DFT results

YPd3Bi3 in P3m1; r2SCAN+rVV10; density 10.48 g/cc; formation energy ΔEcp relative to the most competing phases 65 meV/atom; atomisation energy per atom 4.18 eV atom⁻¹; DOS(EF) 0.33 per eV per atom
HfZr3W3 in P6mm; r²SCAN; density 12.12 g/cc; formation energy ΔEcp relative to the most competing phases 122 meV/atom; atomisation energy per atom 6.74 eV atom⁻¹; DOS(EF) 0.97 per eV per atom
hexagonal MnScO3; r2SCAN+U; density 4.47 g/cc; formation energy ΔEcp relative to the most competing phases -17 meV/atom [measured: density = 4.48 g/cm³ (hexagonal, LuMnO3 type, X-ray)]
ZnHfMoO6 in P2/c; r²SCAN; density 7.06 g/cc; formation energy ΔEcp relative to the most competing phases 28 meV/atom; atomisation energy per atom 5.95 eV atom⁻¹
KSrV2O5F in P4/mmm; r²SCAN; density 4.73 g/cc; formation energy ΔEcp relative to the most competing phases 70 meV/atom; atomisation energy per atom 5.59 eV atom⁻¹; DOS(EF) 0.20 per eV per atom
CoInTeO5 in P21/c; r2SCAN+U+rVV10; density 6.60 g/cc; formation energy ΔEcp relative to the most competing phases 29 meV/atom
ordered NiSe0.5S0.5 in Pmma; r2SCAN+rVV10; density 6.37 g/cc; formation energy ΔEcp relative to the most competing phases 8 meV/atom; atomisation energy per atom 4.32 eV atom⁻¹
RuSF2 in P21/c; r2SCAN+rVV10; density 4.98 g/cc; formation energy ΔEcp relative to the most competing phases 146 meV/atom; atomisation energy per atom 4.23 eV atom⁻¹; DOS(EF) 0.31 per eV per atom